Relaxed structures from a DFT study of Fe on Ga's site next to O on N's site in GaN (P63mc)

They can include metastable forms, forms that only their symmetry keeps from distorting, and reference structures, such as a clean host or a free molecule. Many lattices were held, and may come from another functional. Learned potentials proposed many of the starting structures, and made any amorphous part.

A supercell with the defect (1 Fe, 77 Ga, 77 N and 1 O atoms, charge +1, net moment 5 μB), relaxed in HSE06:
156
Lattice="11.1438 -2.7574 5.1846 -1.592 -8.2721 10.3692 6.3679 -5.5148 -10.3692" pbc="T T T"
N 7.96 -6.434 -8.415
Ga 6.369 -7.353 -7.778
N 6.367 -7.354 -5.824
N 9.551 -7.354 -5.821
N 12.737 -7.354 -5.821
N 4.775 -4.597 -5.824
Ga 6.369 -9.191 -5.185
Ga 4.778 -6.436 -5.185
Ga 7.958 -6.436 -5.189
Ga 11.143 -6.442 -5.197
N 6.367 -9.193 -3.231
N 9.551 -9.193 -3.231
N 12.735 -9.191 -3.23
N 15.92 -9.192 -3.231
N 4.775 -6.434 -3.231
N 7.957 -6.435 -3.231
N 11.142 -6.438 -3.22
N 3.184 -3.676 -3.23
N 6.366 -3.676 -3.231
Ga 4.775 -10.106 -2.591
Ga 7.958 -10.111 -2.593
Ga 11.143 -10.112 -2.594
Ga 14.329 -10.111 -2.594
Ga 6.363 -7.356 -2.594
Ga 9.54 -7.361 -2.601
Ga 12.744 -7.359 -2.601
Ga 15.923 -7.355 -2.594
Ga 4.776 -4.599 -2.592
Ga 7.947 -4.602 -2.601
O 11.101 -4.62 -0.658
N 6.369 -12.868 -0.639
N 4.775 -10.111 -0.638
N 7.958 -10.111 -0.639
N 11.144 -10.107 -0.638
N 14.327 -10.106 -0.64
N 3.183 -7.352 -0.639
N 6.366 -7.354 -0.64
N 9.546 -7.348 -0.643
N 12.734 -7.339 -0.642
N 4.775 -4.597 -0.639
N 7.961 -4.603 -0.643
N 3.186 -1.837 -0.638
Ga 4.777 -11.948 0.001
Ga 7.961 -11.95 0.002
Ga 11.144 -11.949 0.001
Ga 14.327 -11.945 0.001
Ga 3.186 -9.19 -0.002
Ga 6.366 -9.193 0.001
Ga 9.547 -9.204 0.001
Ga 12.739 -9.199 0
Ga 11.136 -6.521 0.022
Ga 4.774 -6.436 0
Ga 7.948 -6.441 0.005
Ga 14.338 -6.44 0.007
Ga 3.184 -3.676 0.001
Ga 6.355 -3.675 0.001
Ga 9.472 -3.639 0.022
Ga 1.594 -0.918 0.001
N 11.143 -6.425 1.942
N 9.559 -3.681 1.943
N 9.553 -14.706 1.957
N 4.776 -11.949 1.954
N 7.961 -11.949 1.958
N 11.144 -11.949 1.957
N 14.326 -11.948 1.955
N 3.184 -9.19 1.954
N 6.368 -9.191 1.954
N 9.552 -9.189 1.954
N 12.734 -9.187 1.953
N 1.593 -6.434 1.953
N 4.776 -6.434 1.954
N 7.959 -6.434 1.954
N 3.185 -3.677 1.953
N 6.371 -3.677 1.953
Ga 6.367 -12.868 2.59
Ga 9.552 -12.868 2.593
Ga 12.736 -12.867 2.593
Ga 4.777 -10.111 2.591
Ga 7.958 -10.11 2.592
Ga 11.144 -10.11 2.593
Ga 14.327 -10.11 2.592
Ga 3.185 -7.352 2.591
Ga 6.364 -7.355 2.593
Ga 9.544 -7.355 2.597
Ga 12.741 -7.354 2.596
Ga 1.593 -4.594 2.591
Ga 4.775 -4.596 2.592
Ga 7.954 -4.601 2.597
Ga 11.143 -4.596 2.602
Ga 3.183 -1.839 2.591
Ga 6.368 -1.839 2.592
N 14.329 -15.628 4.545
N 6.366 -12.868 4.548
N 1.595 -10.116 4.544
N 4.777 -10.11 4.546
N 7.96 -10.109 4.549
N 11.144 -10.11 4.55
N 3.183 -7.353 4.546
N 6.369 -7.352 4.547
N 9.554 -7.351 4.545
N 12.734 -7.351 4.544
N 1.592 -4.595 4.546
N 4.777 -4.596 4.546
N 7.963 -4.595 4.545
N 11.144 -4.596 4.544
N 9.551 -12.868 4.558
N 12.736 -12.868 4.55
Ga 12.738 -14.708 5.182
Ga 4.774 -11.948 5.183
Ga 7.953 -11.945 5.173
Ga 11.148 -11.946 5.177
Ga 3.196 -9.186 5.187
Ga 6.368 -9.189 5.183
Ga 9.552 -9.189 5.182
Ga 12.738 -9.189 5.183
Ga 1.602 -6.426 5.187
Ga 4.778 -6.433 5.184
Ga 7.96 -6.434 5.185
Ga 11.144 -6.434 5.188
Ga 3.185 -3.678 5.182
Ga 6.368 -3.679 5.183
Ga 9.552 -3.677 5.188
N 12.736 -14.707 7.138
N 7.955 -11.948 7.149
N 3.184 -9.191 7.139
N 6.368 -9.192 7.139
N 9.551 -9.19 7.138
N 1.592 -6.435 7.138
N 4.775 -6.434 7.139
N 7.96 -6.434 7.138
N 11.144 -6.434 7.139
N 11.14 -11.951 7.157
Ga 9.543 -12.873 7.674
Ga 12.748 -12.873 7.769
Ga 1.601 -10.113 7.781
Ga 4.776 -10.11 7.777
Ga 7.959 -10.1 7.769
Ga 11.145 -10.097 7.769
Ga 3.185 -7.352 7.779
Ga 6.367 -7.35 7.775
Ga 0.001 -7.343 7.781
Ga 9.551 -7.348 7.776
N 4.779 -10.112 9.732
N 7.971 -10.118 9.727
N 11.14 -10.104 9.728
N 3.185 -7.352 9.732
N 6.37 -7.353 9.73
N 9.55 -7.351 9.73
Fe 11.172 -11.932 10.372
Ga 3.185 -9.189 10.371
Ga 6.363 -9.183 10.37
Ga 9.551 -9.178 10.377
N 11.141 -11.95 12.315
N 6.371 -9.193 12.323
N 9.552 -9.19 12.325
Ga 7.962 -10.104 12.966
